Formula, Case, Functional, Remark, Total EI cross section (8 eV) [Å²], Total EI cross section (10 eV) [Å²], Total EI cross section (12 eV) [Å²], Total EI cross section (15 eV) [Å²], Total EI cross section (20 eV) [Å²], Total EI cross section (30 eV) [Å²]
gaseous InMe2(NEtMe), name: (ethylmethylamido)dimethylindium, binary-encounter-Bethe (BEB) theory on Hartree-Fock orbitals with an ωB97M-V threshold, not checked against measurements, 0.134, 0.598, 1.40, 3.10, 7.63, 14.1
gaseous Ni(CO)(PF3), name: carbonyl(trifluorophosphine)nickel, binary-encounter-Bethe (BEB) theory on Hartree-Fock orbitals with an ωB97M-V threshold, not checked against measurements; its ionization threshold is unsure; Hartree-Fock's electronic state may differ from DFT's, 0.00733, 0.141, 0.408, 0.936, 2.06, 5.12